Computed values

a shorted capacitor of wurtzite Al0.75Y0.25N (0001) between W(110) electrodes, 8 cation planes thick, ordered alloy with zigzag chains of the rarer cation, bcc W strained to fit the film, single domain, at the interface that the polarization points away from by r²SCAN+rVV10 (remark: not checked against measurements; the electrode is strained by up to 5.4%; an interface reacted) -> areal density of contacts from the film's Y to the electrode's W 13.4 per nm², shortest length of contacts from the film's Y to the electrode's W 2.94 Å, mean length of contacts from the film's Y to the electrode's W 3.50 Å